DFT results

crystal & system & functional & remark & initial-state O 1s core-level shift (CLS) from the mean O binding energy in the defect-free film [eV] & defect-induced initial-state shift in the O 1s binding energy of the same atom [eV] \\
\hline
a-InGaZnO (In:Ga:Zn = 1:1:2) & O atom (bonded to 2 Ga and 1 Zn; 3.46 Å from the defect) at an O vacancy (charge +2; the missing O was bonded to 2 Ga and 1 Zn; nearest metals Zn at 1.9 Å, Ga at 2.2 Å, Zn at 2.5 Å, Zn at 2.6 Å and Ga at 2.9 Å) & r2SCAN meta-GGA & not checked against measurements; a learned potential made the glass; includes a lasting rearrangement of the glass; without the cell's charged background, about 0.2 eV higher per unit of positive charge; with the core hole its sign may differ & -0.22 & -0.49 \\
a-InGaZnO (In:Ga:Zn = 10:1:1) & O atom (bonded to 3 In and 1 Zn; 3.32 Å from the defect) at an O vacancy holding one H (charge +1; as H on metal; the missing O was bonded to 2 In and 1 Ga; nearest metals Ga at 2.0 Å, In at 2.4 Å, In at 2.7 Å, In at 3.1 Å and In at 3.3 Å) & r2SCAN meta-GGA & not checked against measurements; a learned potential made the glass; without the cell's charged background, about 0.2 eV higher per unit of positive charge; with the core hole its sign may differ & 0.19 & 0.16 \\
amorphous In-Ga-Zn oxide (In:Ga:Zn = 4:2:3) & O atom (bonded to 1 In and 2 Ga; 3.29 Å from the defect) at an O vacancy holding one H (charge +1; as H on metal; the missing O was bonded to 2 In and 1 Zn; nearest metals In at 2.0 Å, Zn at 2.1 Å, In at 2.1 Å, Ga at 3.5 Å and In at 3.5 Å) & r2SCAN meta-GGA & not checked against measurements; a learned potential made the glass; without the cell's charged background, about 0.2 eV higher per unit of positive charge; with the core hole its sign may differ & 0.62 & -0.06 \\
amorphous In-Ga-Zn oxide (In:Ga:Zn = 1:1:4) & O atom (bonded to 1 In and 3 Zn; 3.88 Å from the defect) at interstitial H (charge +1; as a hydroxyl; nearest metals Ga at 2.5 Å, Zn at 2.5 Å, Zn at 2.6 Å, Zn at 2.7 Å and In at 2.8 Å) & r2SCAN meta-GGA & not checked against measurements; a learned potential made the glass; without the cell's charged background, about 0.2 eV higher per unit of positive charge; with the core hole its sign may differ & -0.01 & 0.20 \\
amorphous InGaZnO4 of low density (5.24 g/cm³) & O atom (bonded to 1 Ga and 2 Zn; to 1 In, 1 Ga and 1 Zn without the defect; 1.63 Å from the defect) at an O vacancy (charge +2; the missing O was bonded to 1 In, 2 Ga and 1 Zn; nearest metals Ga at 1.9 Å, Ga at 2.0 Å, Zn at 2.1 Å, In at 2.5 Å and Zn at 3.7 Å) & r2SCAN meta-GGA & not checked against measurements; a learned potential made the glass; includes a lasting rearrangement of the glass; without the cell's charged background, about 0.2 eV higher per unit of positive charge; with the core hole its sign may differ & -0.01 & 0.67 \\
amorphous Ga-Zn oxide (Ga:Zn = 5:1) & O atom (bonded to 3 Ga; 2.54 Å from the defect) at an O vacancy holding one H (charge -1; as H on metal; the missing O was bonded to 2 Ga and 1 Zn; nearest metals Ga at 1.2 Å, Ga at 1.8 Å, Zn at 2.5 Å, Ga at 3.3 Å and Ga at 3.3 Å) & r2SCAN meta-GGA & not checked against measurements; a learned potential made the glass; metals trap two of the electrons, and in HSE06 such forms are almost never as stable as charge +1; without the cell's charged background, about 0.2 eV higher per unit of positive charge; with the core hole its sign may differ & 0.20 & -0.37 \\
amorphous Ga-Zn mixed oxide with a molar Ga-to-Zn ratio of 2:1 & O atom (bonded to 2 Ga and 1 Zn; 3.09 Å from the defect) at an O vacancy holding one H (charge +1; as H on metal; the missing O was bonded to 2 Ga and 2 Zn; nearest metals Ga at 1.8 Å, Zn at 2.1 Å, Ga at 2.4 Å, Zn at 2.6 Å and Ga at 3.4 Å) & r2SCAN meta-GGA & not checked against measurements; a learned potential made the glass; without the cell's charged background, about 0.2 eV higher per unit of positive charge; with the core hole its sign may differ & 0.70 & 0.22 \\
amorphous In-Zn mixed oxide with a molar In-to-Zn ratio of 1:1 & O atom (bonded to 4 In; 3.77 Å from the defect) at interstitial H (charge -1; as H on metal; nearest metals Zn at 1.7 Å, Zn at 1.8 Å, In at 2.8 Å, Zn at 2.9 Å and Zn at 3.1 Å) & r2SCAN meta-GGA & not checked against measurements; a learned potential made the glass; usually not the lowest form at this charge; without the cell's charged background, about 0.2 eV higher per unit of positive charge; with the core hole its sign may differ & 0.06 & -0.05 \\